First-principles data

## amorphous SiO2 surface with an OH density of 4.1 nm⁻², reaction O-[C3H9Si]* + MoCp2H2 → O-MoH(C5H5)2* + [C3H9Si]H (MoCp2H2 = bis(cyclopentadienyl)dihydridomolybdenum) at a full inhibitor layer of (dimethylamino)trimethylsilane (bound by SiMe3(NMe2) + H* → SiC3H9* + C2H7N; 2.8 per nm²), less one molecule per cell,, 1.45 nm² cell, gas at 10 Pa
transition-state theory on ωB97M-V//r²SCAN+rVV10 results
remark: not checked against measurements; from a constrained structure, not a true saddle; one patch of a glass that a learned potential made; the slab has a lower form; with estimated vibrations
log10 of the first-order rate constant for reaction of the adsorbed species, in s⁻¹, at 250 °C: -18.7

## a-Si3N4 with an areal density of 4.3 per nm² for NH2 and 4.3 per nm² for NH, reaction [C4H7O2]* + Ru(EtCp)2 → EtCp* + [C4H7O2]Ru(EtCp) (Ru(EtCp)2 = bis(ethylcyclopentadienyl)ruthenium) at a full inhibitor layer of butanoic acid (bound by nPrCOOH + NH2* → C4H7O2* + NH3; 4.3 per nm²), 1.16 nm² cell, gas at 10 Pa
transition-state theory on ωB97M-V//r²SCAN+rVV10 results
remark: not checked against measurements; from a constrained structure, not a true saddle; its edge-sharing tetrahedra may be unusually reactive; one patch of a glass that a learned potential made; the slab has a lower form; with estimated vibrations
log10 of the first-order rate constant for reaction of the adsorbed species, in s⁻¹, at 250 °C: -67.0